Simulation summary

Task: estimate the LDA result for InCo<sub>2</sub>Fe [P4/mmm].
Answer: net spin moment 1.22 μ_B/atom

Task: estimate the HSE06 result for AuAgPd<sub>8</sub> [P2/m].
Answer: density of states within about 0.2 eV of the Fermi energy 1.102 states/eV per atom

Task: estimate the PET-MAD-S 1.6 (machine-learned potential) result for InPtTi [P6<sub>3</sub>/mmc].
Answer: lowest ω<sub>opt</sub>(Γ) (< 0 if imaginary) 62.54 cm^-1

Task: estimate the MACE-MPA-0+D3(BJ) (machine-learned potential) result for C<sub>10</sub>H<sub>12</sub>P<sub>2</sub>O<sub>4</sub> [P-1].
Answer: ΔH<sub>f</sub> -0.36 eV/atom

Q: What does SOGGA give for Ga<sub>3</sub>InP<sub>3</sub>Sb [P3m1]?
A: The B<sub>0</sub> is 69 GPa.

Task: estimate the SevenNet-0 (machine-learned potential) result for IrPt4Ni3Si4 [Pm].
Answer: ΔH<sub>f</sub> -0.64 eV/atom

Q: What does MACE-MPA-0 (machine-learned potential) give for GaScAg<sub>2</sub>S<sub>4</sub> [I-42m] (remark: without LO-TO splitting)?
A: The top zone-centre optical mode is 298 cm^-1.

Task: estimate the GGA-PBEsol result for FeK<sub>2</sub>Se<sub>2</sub>O<sub>6</sub> [R-3m].
Answer: ΔH<sub>f</sub> -1.24 eV/atom